DFT results

N_O point defect close to the interface of amorphous Al2O3 on amorphous InGaZnO4, 6.5 Å into the amorphous InGaZnO4 from interface 1 by r²SCAN (remark: one site in one model; shallow levels aren't counted; includes a wider rearrangement of the stack; a more oxidized form may be more stable; its depth differs with its charge) -> stable defect charge at EF − EV = 0, with EV that of a-InGaZnO4 5 e